We ran r²SCAN+rVV10 on a surface Si atom (bonded to 4 N, and to N of the adsorbate; 1.6 Å below the adsorbate-free surface's top heavy atom) beside the adsorbed product of the step N-H* + Hf(NMe2)4 → N-Hf(NMe2)3* + HNMe2 on amorphous Si3N4 (NH2: 4.3 nm⁻², NH: 4.3 nm⁻²) (coverage 0.86 per nm²) (remark: one small patch, and a learned potential made the glass; the surface is metastable, as it has a lower form; the product may have lower forms) and found that its smallest bonded Si–N distance is 1.76 Å, its longest Si–N bond length is 1.93 Å and its bond length between surface Si and adsorbate N is 2.00 Å.
We ran ωB97M-V//ωB97X-D3(BJ) on the gas-phase dissociation GeH2Br2⁻ → GeH2Br + Br⁻ (remark: not checked against measurements) and found that its 0 K dissociation energy is 1.38 eV.
When InP (F-43m) (in biaxial tension in (100), equal strains in the plane, free along its normal) is calculated with DFT-r2SCAN, the energy relative to the unstrained crystal at 0.8% in-plane biaxial strain is 1.0 meV/atom, the energy relative to the unstrained crystal at 2% in-plane biaxial strain is 5.8 meV/atom, the energy relative to the unstrained crystal at 4% in-plane biaxial strain is 22.1 meV/atom, the energy relative to the unstrained crystal at 6% in-plane biaxial strain is 47.4 meV/atom, the energy relative to the unstrained crystal at 8% in-plane biaxial strain is 80.5 meV/atom and the energy relative to the unstrained crystal at 10% in-plane biaxial strain is 120.4 meV/atom.
When one Au adatom on free-standing monolayer 1H-MoS2 with a 21.8° pentagon/heptagon tilt grain boundary (Mo-Mo bonded) (where it lands) is calculated with r²SCAN+rVV10, the Bader charge of Au is 0.02 e, the m_Hirshfeld(Au) is 0.01 Bohr magnetons, the M_tot is 1 Bohr magnetons and the shortest Au-Mo distance is 2.73 Å.